Calculated properties

Y2MoO5 (C2/m, No. 12)
functional: hybrid DFT (HSE06)
calculated band gap Eg: 1.21 eV

antiperovskite Ca3SnO (Pm-3m, No. 221)
functional: r2SCANh
calculated band gap Eg: 0.49 eV